Calculated properties

With r2SCAN, we obtain for RbI7 [R3m] (no spin) a theoretical bandgap energy of 1.93 eV.

Calculations on Sr3IrN [Cmcm] (non-spin-polarized) with r2SCAN yield a theoretical bandgap energy of 0.00 eV.

With HSE06, we obtain for Y4Si2Te9 [C2/m] a theoretical bandgap energy of 1.31 eV.

Calculations on LiCrF4 [P3] with r2SCAN yield a theoretical bandgap energy of 2.72 eV.